Crystal  Space group  Method  Remark  Result
VSbO₅  C2/c  HISS  doubtful  directionally averaged hole effective mass (harmonic mean) 4.060 m₀
SnB₂ZrS₃O₃  P1  r2SCAN+rVV10  -  directionally averaged hole effective mass (harmonic mean) 1.308 m₀
LiLaPtSn  F4̄3m  r2SCAN  -  directionally averaged hole effective mass (harmonic mean) 0.223 m₀
Cs₂Sn₂Br₅Cl  Pmc2₁  r2SCAN  -  directionally averaged hole effective mass (harmonic mean) 1.346 m₀; largest normal-mode wavenumber at the simulation cell's Brillouin-zone center 190.2 cm⁻¹
LuAlWO₆  P312  PBEsol  -  directionally averaged hole effective mass (harmonic mean) 1.670 m₀; modulus of rigidity (Hill average) 84.79 GPa; isotropic Young's modulus in the Voigt–Reuss–Hill (VRH) scheme 218.6 GPa; elastic tensor component C11 331.2 GPa; elastic tensor component C12 139.8 GPa
Mg4ZnTe5  I-4m2  PBEsol  -  directionally averaged hole effective mass (harmonic mean) 0.383 m₀; modulus of rigidity (Hill average) 13.29 GPa; isotropic Young's modulus in the Voigt–Reuss–Hill (VRH) scheme 35.77 GPa; elastic tensor component C11 60.96 GPa; elastic tensor component C12 21.70 GPa
Ag₄Sn₂SeS₃Te₂  P1  HSE06  -  directionally averaged hole effective mass (harmonic mean) 0.295 m₀; mixing enthalpy with respect to Cmc21 Ag₂SnSe₂Te and Cmc21 Ag₂SnS₂Te 0.180 meV per atom
Sr₂ScNbO₆  C2/m  r2SCAN  doubtful  directionally averaged hole effective mass (harmonic mean) 2.174 m₀
RbTlSe  R3m  PBEsol  -  directionally averaged hole effective mass (harmonic mean) 0.843 m₀; modulus of rigidity (Hill average) 7.15 GPa; isotropic Young's modulus in the Voigt–Reuss–Hill (VRH) scheme 18.73 GPa; elastic tensor component C11 22.86 GPa; elastic tensor component C12 10.63 GPa
NaLiMgTe2  P3m1  PBEsol  -  directionally averaged hole effective mass (harmonic mean) 0.604 m₀; modulus of rigidity (Hill average) 13.42 GPa; isotropic Young's modulus in the Voigt–Reuss–Hill (VRH) scheme 34.14 GPa; elastic tensor component C11 49.57 GPa; elastic tensor component C12 20.73 GPa
Li₃TaS₄  P4̄3m  r2SCAN  -  directionally averaged hole effective mass (harmonic mean) 2.031 m₀
K₂TeS₂  Cmc2₁  r2SCAN  -  directionally averaged hole effective mass (harmonic mean) 0.907 m₀